First-principles data

Within PET-OMAD-S (machine-learned potential), monoclinic indium gallium aluminum phosphide InGa<sub>3</sub>Al<sub>2</sub>P<sub>6</sub> (space group No. 8) is found to have a bulk elastic modulus of 77 GPa. PtPbO₄ (space group I4₁md) (lattice fixed to that of SnPtO₄) was studied in PBEsol, where its calculated E<sub>g</sub> equals 0.55 eV. monoclinic sodium ozonide (space group No. 4) (under uniaxial strain of -0.5% in the [001] direction) was studied in r²SCAN, where its unit-cell edge length a equals 4.352 Å, its lattice parameter b equals 4.102 Å, its c equals 6.106 Å, its mass per unit volume equals 2.271 g/cm3, its average distance from each atom to its closest neighbor equals 1.598 Å and its minimum first-shell coordination distance d<sub>min</sub> of O equals 1.340 Å. Within PBEsol+U, rhombohedral Mg<sub>2</sub>Zn<sub>3</sub>S<sub>3</sub>Te<sub>2</sub> (space group No. 160) is found to have a calculated E<sub>g</sub> of 0.77 eV. Within PBEsol, RuNiCuAl3 (space group Amm2) is found to have a formation energy from the elements of -0.36 eV per atom. Within HSE06, triclinic ZnLuGaSe<sub>2</sub>STe (space group No. 1) (remark: without LO-TO splitting) is found to have a top zone-centre optical mode of 327 cm^-1. CsCl-type RhGa was studied in r²SCAN (remark: without LO-TO splitting), where its top zone-centre optical mode equals 190 cm^-1. Within r²SCAN, orthorhombic lead calcium telluride Pb<sub>3</sub>CaTe<sub>4</sub> (space group No. 65) (remark: without LO-TO splitting) is found to have a top zone-centre optical mode of 161 cm^-1. Within PBEsol, Zr2VIn3 (space group R-3m) is found to have a mean density of states in a window of roughly ±0.2 eV centred on E<sub>F</sub> of 0.806 states/eV per atom, a spin polarisation near the Fermi level of -3.03 %, a Hill shear modulus of 67.68 GPa, a Hill-averaged Young's modulus of 169.0 GPa, an elastic constant C<sub>11</sub> of 191.3 GPa and an elastic constant C<sub>12</sub> of 68.34 GPa. rhombohedral tantalum vanadium molybdenum oxide TaV<sub>2</sub>MoO<sub>6</sub> (space group No. 146) was studied in MS1 (remark: doubtful), where its maximum atom-resolved spin moment equals 2.382 μ_B. Within r²SCAN, monoclinic Rb<sub>4</sub>Pd<sub>2</sub>Se<sub>3</sub>S (space group No. 8) is found to have a one-third of the trace of the high-frequency dielectric tensor of 5.531 and a mean long-wavelength refractive index of 2.352. Within r²SCAN, rhombohedral Ba-Pd-Au compound BaPd<sub>2</sub>Au (space group No. 166) is found to have an atomic volume of 24.7 Å^3/atom. CsCl-type PdAl (ε<sub>biax</sub> = +1.2% in the (001) plane) was studied in LDA, where its mean density of states in a window of roughly ±0.2 eV centred on E<sub>F</sub> equals 0.313 states/eV per atom and its average electron speed at the Fermi level equals 10.46 10⁵ m/s. Within r²SCAN, orthorhombic zinc germanate (space group No. 36) is found to have a mass per unit volume of 6.595 g/cm3, an average distance from each atom to its closest neighbor of 1.928 Å, a unit-cell edge length a of 2.862 Å, a lattice parameter b of 9.719 Å, a c of 9.682 Å and an average distance from Zn to its 4 nearest neighbors of 2.074 Å. Experimentally, Zn2GeO4 (R-3) has a density of 4.823 g/cm³. YNi2Zn (space group R-3m) was studied in SevenNet-l3i5 (machine-learned potential) (remark: without LO-TO splitting), where its top zone-centre optical mode equals 250 cm^-1. hexagonal Ru-Al compound RuAl<sub>4</sub> (space group No. 187) (fixed AgAl<sub>4</sub> cell) was studied in PBEsol, where its mean density of states in a window of roughly ±0.2 eV centred on E<sub>F</sub> equals 0.521 states/eV per atom.